Simulation summary

We ran PBEsol on a neutral Sc-on-Mn antisite in ScMnGe in P31m (27-atom cell) and found that its mean density of states in a window of roughly ±0.4 eV centred on E$_F$ is 0.687 states/eV per atom, its spin polarization around the Fermi energy is -31.30 %, its M$_{tot}$ per cell is 15.77 Bohr magnetons and its largest atomic spin magnetic moment is 2.250 Bohr magnetons.
When HfTi3Ga2 in Pmc21 is calculated with r²SCAN, the mean density of states in a window of roughly ±0.4 eV centred on E$_F$ is 1.005 states/eV per atom.
When orthorhombic CdGe$_2$Mn$_2$Re in Cccm, #66 is calculated with HISS, the mean density of states in a window of roughly ±0.4 eV centred on E$_F$ is 0.311 states/eV per atom, the spin polarization around the Fermi energy is -51.33 %, the largest atomic spin magnetic moment is 4.452 Bohr magnetons and the mixing energy relative to Mn$_3$CdGe$_2$ and Re$_3$CdGe$_2$ in the P6/mmm structure is -66.36 meV per atom.
When D019 InTi$_3$ in P6$_3$/mmc, #194 is calculated with r2SCAN+SOC, the mean density of states in a window of roughly ±0.4 eV centred on E$_F$ is 1.124 states/eV per atom.
When TiMoS2Se2 in P3m1 is calculated with HISS, the mean density of states in a window of roughly ±0.4 eV centred on E$_F$ is 0.099 states/eV per atom.
When a Pb-for-Si substitution (5-fold site) in tetragonal CaCu$_4$Si$_3$ in P4/mmm, #123 (1 out of 12) is calculated with r²SCAN, the mean density of states in a window of roughly ±0.4 eV centred on E$_F$ is 0.329 states/eV per atom.
When a Cd-for-Al substitution in tetragonal AlInZr$_2$ in P4/mmm, #123 (1 out of 8) is calculated with r²SCAN, the mean density of states in a window of roughly ±0.4 eV centred on E$_F$ is 0.634 states/eV per atom.
When tetragonal Te$_4$Zr$_5$ in I4/m, #87 is calculated with SOGGA, the mean density of states in a window of roughly ±0.4 eV centred on E$_F$ is 0.677 states/eV per atom.
We ran HSE06 on neutral antisite In on the Ir sublattice in hexagonal In$_9$Ir$_2$Sr in P6/mmm, #191 (36-atom supercell) and found that its mean density of states in a window of roughly ±0.4 eV centred on E$_F$ is 0.284 states/eV per atom.
We ran HSE06 on a neutral Pt vacancy (site 1 of 3) in Sr2Pt4AlSi3 in P-4m2 (30-atom cell) and found that its mean density of states in a window of roughly ±0.4 eV centred on E$_F$ is 0.410 states/eV per atom.
When Hf substituting for Ti in Ti3Zn3N in Fd-3m (1 in 12) is calculated with PBEsol, the mean density of states in a window of roughly ±0.4 eV centred on E$_F$ is 0.713 states/eV per atom.
We ran PBEsol on Ca3Ru4Ge4 in I-43m and found that its mean density of states in a window of roughly ±0.4 eV centred on E$_F$ is 0.540 states/eV per atom.
We ran HSE03 on a Zn-for-Sn substitution in hexagonal SnTi$_2$ in P6$_3$/mmc, #194 (1 out of 12) and found that its mean density of states in a window of roughly ±0.4 eV centred on E$_F$ is 0.572 states/eV per atom.
We ran PBEsol on Co substituting for Nb in NbO in Pm-3m (1 in 12) and found that its mean density of states in a window of roughly ±0.4 eV centred on E$_F$ is 0.414 states/eV per atom, its spin polarization around the Fermi energy is 1.98 %, its M$_{tot}$ per cell is 1.516 Bohr magnetons and its largest atomic spin magnetic moment is 1.462 Bohr magnetons.
We ran PBEsol on neutral antisite Rh on the Sb sublattice in trigonal RhSb$_2$Zr$_6$ in P31m, #157 (27-atom supercell) and found that its mean density of states in a window of roughly ±0.4 eV centred on E$_F$ is 0.911 states/eV per atom.
When orthorhombic Ag$_{12}$In$_3$Sn in Fmmm, #69 is calculated with PBEsol, the mean density of states in a window of roughly ±0.4 eV centred on E$_F$ is 0.300 states/eV per atom.